Computed values

O at an interstitial site in a-Ga2O3, charge -2, as an oxide ion, with O bonded to Ga at 1.97 Å, Ga at 2.02 Å, Ga at 2.03 Å, Ga at 2.12 Å
functional: r²SCAN
remark: a learned potential made the glass
wavenumber of the highest harmonic normal mode of the defect in a frozen host: 539 cm⁻¹
Bader charge q_Bader of that O: -1.33 e

O_i in low-density a-InGaZnO4 (ρ = 5.24 g/cm³), charge -2, as an oxide ion, with O bonded to Ga at 1.88 Å, Ga at 1.99 Å, In at 2.14 Å
functional: r²SCAN
remark: a learned potential made the glass
wavenumber of the highest harmonic normal mode of the defect in a frozen host: 604 cm⁻¹
Bader charge q_Bader of that O: -1.30 e